DFT results

When orthorhombic MoCo₃NiSi₇ (space group Pmm2) is calculated with PBEsol+DMFT, the largest lasting moment of a d shell in the paramagnet is 0.104 μB, the largest instantaneous moment of a d shell is 1.752 μB and the mass enhancement of the quasiparticles is 1.118.

We ran PBEsol+DMFT on cubic HfRh₃B (space group Pm-3m) and found that its largest lasting moment of a d shell in the paramagnet is 0.016 μB and its largest instantaneous moment of a d shell is 1.211 μB.

When tetragonal Fe₂TlSe₂ (space group I4/mmm) is calculated with PBEsol+DMFT, the largest lasting moment of a d shell in the paramagnet is 2.404 μB and the largest instantaneous moment of a d shell is 2.681 μB.

When monoclinic La₂CoAg (space group P2₁/m) (-0.75% [010] uniaxial strain) is calculated with PBEsol+DMFT, the largest lasting moment of a d shell in the paramagnet is 0.096 μB, the largest instantaneous moment of a d shell is 1.446 μB and the mass enhancement of the quasiparticles is 1.129.

When orthorhombic Sr₄TiRuO₈ (space group Cmmm) is calculated with PBEsol+DMFT, the largest lasting moment of a d shell in the paramagnet is 1.655 μB and the largest instantaneous moment of a d shell is 2.025 μB.

When tetragonal MnFeZrGe₂ (space group I-4m2) (+3% (110) biaxial strain) is calculated with PBEsol+DMFT, the largest lasting moment of a d shell in the paramagnet is 2.749 μB and the largest instantaneous moment of a d shell is 3.081 μB.

When cubic ZnNi₃S₄ (space group P-43m) is calculated with PBEsol+DMFT, the largest lasting moment of a d shell in the paramagnet is 0.184 μB, the largest instantaneous moment of a d shell is 1.095 μB and the mass enhancement of the quasiparticles is 1.432.

We ran PBEsol+DMFT on monoclinic Pb₂NbN₃ (space group C2/c) and found that its largest lasting moment of a d shell in the paramagnet is 0.017 μB and its largest instantaneous moment of a d shell is 1.531 μB.

When tetragonal Mg₂Nb₂Sc (space group I4/mmm) is calculated with PBEsol+DMFT, the largest lasting moment of a d shell in the paramagnet is 0.170 μB, the largest instantaneous moment of a d shell is 1.805 μB and the mass enhancement of the quasiparticles is 1.108.

When tetragonal Fe₃Pt₂Pd₅ (space group P4/mmm) is calculated with PBEsol+DMFT, the largest lasting moment of a d shell in the paramagnet is 2.866 μB and the largest instantaneous moment of a d shell is 3.012 μB.

When trigonal RhTeBr (space group P3m1) is calculated with PBEsol+DMFT, the largest lasting moment of a d shell in the paramagnet is 0.027 μB and the largest instantaneous moment of a d shell is 1.153 μB.

When ScTi4Al5 (space group P4/mmm) is calculated with PBEsol+DMFT, the largest lasting moment of a d shell in the paramagnet is 0.294 μB, the largest instantaneous moment of a d shell is 1.660 μB and the mass enhancement of the quasiparticles is 1.230.

We ran PBEsol+DMFT on tetragonal Ta₄RhFe₃ (space group P4/mmm) (shear strain of +2.25% between the [100] and [001] directions) and found that its largest lasting moment of a d shell in the paramagnet is 1.035 μB, its largest instantaneous moment of a d shell is 1.927 μB and its mass enhancement of the quasiparticles is 2.288.

We ran PBEsol+DMFT on AgCu2GaS4 (space group Pmn21) and found that its largest lasting moment of a d shell in the paramagnet is 0.029 μB, its largest instantaneous moment of a d shell is 0.463 μB and its mass enhancement of the quasiparticles is 1.016.

When tetragonal VCr₂CoRh₄ (space group I4/mmm) is calculated with PBEsol+DMFT, the largest lasting moment of a d shell in the paramagnet is 1.408 μB, the largest instantaneous moment of a d shell is 2.505 μB and the mass enhancement of the quasiparticles is 2.069.

When rhombohedral Zr₂Mo₂CrC₅ (space group R3m) (+1% [0001] uniaxial strain) is calculated with PBEsol+DMFT, the largest lasting moment of a d shell in the paramagnet is 1.590 μB and the largest instantaneous moment of a d shell is 2.385 μB.

We ran PBEsol+DMFT on monoclinic V₄Pd₄AgAu₃ (space group C2) (-1% (001) biaxial strain) and found that its largest lasting moment of a d shell in the paramagnet is 0.850 μB, its largest instantaneous moment of a d shell is 2.211 μB and its mass enhancement of the quasiparticles is 1.662.

When cubic ScHfIrCo (space group F-43m) (-2% (110) biaxial strain) is calculated with PBEsol+DMFT, the largest lasting moment of a d shell in the paramagnet is 0.563 μB, the largest instantaneous moment of a d shell is 1.483 μB and the mass enhancement of the quasiparticles is 1.741.

We ran PBEsol+DMFT on orthorhombic SrPd₂AsP₃ (space group Imm2) (-1.6% (010) biaxial strain) and found that its largest lasting moment of a d shell in the paramagnet is 0.017 μB, its largest instantaneous moment of a d shell is 0.713 μB and its mass enhancement of the quasiparticles is 1.018.

When monoclinic Cr₃PtAu₄ (space group P2/m) (+1.2% [100] uniaxial strain) is calculated with PBEsol+DMFT, the largest lasting moment of a d shell in the paramagnet is 4.334 μB and the largest instantaneous moment of a d shell is 4.419 μB.

We ran PBEsol+DMFT on rhombohedral HfTa₂VC₃ (space group R3m) and found that its largest lasting moment of a d shell in the paramagnet is 0.356 μB, its largest instantaneous moment of a d shell is 1.843 μB and its mass enhancement of the quasiparticles is 1.155.

When orthorhombic Fe₄CoNi₃B₄ (space group Amm2) is calculated with PBEsol+DMFT, the largest lasting moment of a d shell in the paramagnet is 1.318 μB, the largest instantaneous moment of a d shell is 2.112 μB and the mass enhancement of the quasiparticles is 2.467.

We ran PBEsol+DMFT on L12 TaCo₃ (shear strain of +0.75% between the [001] and [110] directions) and found that its largest lasting moment of a d shell in the paramagnet is 0.215 μB, its largest instantaneous moment of a d shell is 1.439 μB and its mass enhancement of the quasiparticles is 1.484.

We ran PBEsol+DMFT on CoNi2 (space group P-3m1) and found that its largest lasting moment of a d shell in the paramagnet is 0.938 μB, its largest instantaneous moment of a d shell is 1.655 μB and its mass enhancement of the quasiparticles is 2.292.

When CoN2 (space group Pnnm) is calculated with PBEsol+DMFT, the largest lasting moment of a d shell in the paramagnet is 0.268 μB, the largest instantaneous moment of a d shell is 1.390 μB and the mass enhancement of the quasiparticles is 1.470.

We ran PBEsol+DMFT on MgZrCoIn (space group F-43m) and found that its largest lasting moment of a d shell in the paramagnet is 0.045 μB and its largest instantaneous moment of a d shell is 1.437 μB.

When orthorhombic ZrCo₅NiGe₆ (space group Cmm2) is calculated with PBEsol+DMFT, the largest lasting moment of a d shell in the paramagnet is 0.243 μB, the largest instantaneous moment of a d shell is 1.419 μB and the mass enhancement of the quasiparticles is 1.370.

We ran PBEsol+DMFT on rhombohedral Co₃Pt₂Al₃ (space group R-3m) and found that its largest lasting moment of a d shell in the paramagnet is 1.407 μB, its largest instantaneous moment of a d shell is 1.753 μB and its mass enhancement of the quasiparticles is 4.548.

When TiVMo2O6 (space group R3) is calculated with PBEsol+DMFT, the largest lasting moment of a d shell in the paramagnet is 1.522 μB and the largest instantaneous moment of a d shell is 2.121 μB.

When tetragonal TaMnNiRh (space group I-4m2) is calculated with PBEsol+DMFT, the largest lasting moment of a d shell in the paramagnet is 2.559 μB and the largest instantaneous moment of a d shell is 2.987 μB.

When orthorhombic Mn₂IrCo₂CuAl₂ (space group I222) is calculated with PBEsol+DMFT, the largest lasting moment of a d shell in the paramagnet is 3.354 μB and the largest instantaneous moment of a d shell is 3.547 μB.

We ran PBEsol+DMFT on hexagonal W₂MoSe₆ (space group P-6m2) and found that its largest lasting moment of a d shell in the paramagnet is 0.064 μB and its largest instantaneous moment of a d shell is 1.748 μB.